1. RbCdBr₃ (Pnma, no. 62): the study of doping limits (r2SCAN, against HSE06's band edges) CBM energy minus n-type Fermi-level pinning energy -0.43 eV
2. GeSi₇ (I4̄2m, no. 121): the study of doping limits (r2SCAN, against HSE06's band edges) CBM energy minus n-type Fermi-level pinning energy -1.27 eV, Fermi-level limit for hole doping, measured upward from the top of the valence band -1.38 eV
3. In5As4P (R3m): the study of doping limits (r2SCAN, against HSE06's band edges) CBM energy minus n-type Fermi-level pinning energy -1.20 eV
4. Y4PoTe5 (Cm): the study of doping limits (r2SCAN+rVV10, against HSE06's band edges) CBM energy minus n-type Fermi-level pinning energy -0.82 eV, Fermi-level limit for hole doping, measured upward from the top of the valence band 0.25 eV
5. β-GaO(OH): the study of doping limits (r2SCAN, against HSE06's band edges) CBM energy minus n-type Fermi-level pinning energy 1.32 eV
6. Zr3SnO8 (P-43m): the study of doping limits (r2SCAN, against HSE06's band edges) CBM energy minus n-type Fermi-level pinning energy 1.57 eV, Fermi-level limit for hole doping, measured upward from the top of the valence band 1.87 eV
7. TiGe₃Si₈N₁₆ (Pm, no. 6): the study of doping limits (r2SCAN, against HSE06's band edges) CBM energy minus n-type Fermi-level pinning energy -0.52 eV
8. AgCuCdSnSe₄ (I4̄, no. 82): the study of doping limits (r2SCAN+rVV10, against HSE06's band edges) CBM energy minus n-type Fermi-level pinning energy 0.00 eV, Fermi-level limit for hole doping, measured upward from the top of the valence band 0.22 eV
9. monoclinic InGaO3 (C2/m): the study of doping limits (r2SCAN, against HSE06's band edges) CBM energy minus n-type Fermi-level pinning energy -1.80 eV, Fermi-level limit for hole doping, measured upward from the top of the valence band 0.82 eV
10. KCu2PS4 (I-42m): the study of doping limits (r2SCAN, against HSE06's band edges) CBM energy minus n-type Fermi-level pinning energy 1.75 eV
11. high-temperature tetragonal NbO(PO₄): the study of doping limits (r2SCAN, against HSE06's band edges) CBM energy minus n-type Fermi-level pinning energy -0.78 eV
12. BaSb₂O₆ (P3̄1m, no. 162): the study of doping limits (r2SCAN, against HSE06's band edges) CBM energy minus n-type Fermi-level pinning energy -0.79 eV
13. NaSiSe₂ (P1̄, no. 2): the study of doping limits (r2SCAN+rVV10, against HSE06's band edges) CBM energy minus n-type Fermi-level pinning energy 0.38 eV, Fermi-level limit for hole doping, measured upward from the top of the valence band 0.47 eV, doping limit (lesser of n-type and p-type) 0.38 eV
14. AuAlTe2 (I-42d): the study of doping limits (r2SCAN, against HSE06's band edges) CBM energy minus n-type Fermi-level pinning energy 0.94 eV
15. K₂TaNbO₆ (Cm, no. 8): the study of doping limits (r2SCAN, against HSE06's band edges) CBM energy minus n-type Fermi-level pinning energy -0.87 eV
16. SiN (P3̄m1, no. 164): the study of doping limits (r2SCAN+rVV10, against HSE06's band edges) CBM energy minus n-type Fermi-level pinning energy -1.13 eV
17. BiP9 (P21/m): the study of doping limits (r2SCAN+rVV10, against HSE06's band edges) CBM energy minus n-type Fermi-level pinning energy 0.12 eV
18. CuAlP2Se6 (R3): the study of doping limits (r2SCAN+rVV10, against HSE06's band edges) CBM energy minus n-type Fermi-level pinning energy 1.39 eV
19. Lu3TaO7 (C2221): the study of doping limits (r2SCAN, against HSE06's band edges) CBM energy minus n-type Fermi-level pinning energy 1.17 eV
20. BiScO₃ (R3c, no. 161): the study of doping limits (r2SCAN, against HSE06's band edges) CBM energy minus n-type Fermi-level pinning energy 1.44 eV, Fermi-level limit for hole doping, measured upward from the top of the valence band 1.17 eV
21. Zr₂Si₂Te₃S₄ (P1̄, no. 2): the study of doping limits (r2SCAN+rVV10, against HSE06's band edges) CBM energy minus n-type Fermi-level pinning energy -0.69 eV
22. Cu2SiS3 (Cmc21): the study of doping limits (r2SCAN, against HSE06's band edges) CBM energy minus n-type Fermi-level pinning energy 1.15 eV, Fermi-level limit for hole doping, measured upward from the top of the valence band -0.44 eV
23. ZnZrSe₃ (P3̄m1, no. 164): the study of doping limits (r2SCAN+rVV10, against HSE06's band edges) CBM energy minus n-type Fermi-level pinning energy -0.44 eV
24. LaPr₃Ga₄O₁₂ (Pm, no. 6): the study of doping limits (r2SCAN, against HSE06's band edges) CBM energy minus n-type Fermi-level pinning energy 1.07 eV, Fermi-level limit for hole doping, measured upward from the top of the valence band 1.14 eV
25. Tl₂GaAlTe₄ (I4̄2m, no. 121): the study of doping limits (r2SCAN+rVV10, against HSE06's band edges) CBM energy minus n-type Fermi-level pinning energy -0.21 eV
26. Ag2GaBSe4 (I-4): the study of doping limits (r2SCAN, against HSE06's band edges) CBM energy minus n-type Fermi-level pinning energy 1.09 eV
27. Ti(CN₂)₂ (Pn3̄m, no. 224): the study of doping limits (r2SCAN, against HSE06's band edges) CBM energy minus n-type Fermi-level pinning energy -0.42 eV
28. K₂Sn₂O₃ (P4₂/nnm, no. 134): the study of doping limits (r2SCAN+rVV10, against HSE06's band edges) CBM energy minus n-type Fermi-level pinning energy -0.05 eV
29. ZnSc₂O₄ (Fd3̄m, no. 227): the study of doping limits (r2SCAN, against HSE06's band edges) CBM energy minus n-type Fermi-level pinning energy 1.11 eV, Fermi-level limit for hole doping, measured upward from the top of the valence band 1.86 eV
30. Mg2ZnTeSe2 (Imm2): the study of doping limits (r2SCAN+rVV10, against HSE06's band edges) CBM energy minus n-type Fermi-level pinning energy 0.17 eV
31. Zn₂AlSiPSe₄ (C222₁, no. 20): the study of doping limits (r2SCAN, against HSE06's band edges) CBM energy minus n-type Fermi-level pinning energy 0.94 eV, Fermi-level limit for hole doping, measured upward from the top of the valence band 0.86 eV, doping limit (lesser of n-type and p-type) 0.86 eV
32. Sc₂Se₃ (Fddd, no. 70): the study of doping limits (r2SCAN, against HSE06's band edges) CBM energy minus n-type Fermi-level pinning energy -0.74 eV, Fermi-level limit for hole doping, measured upward from the top of the valence band 0.16 eV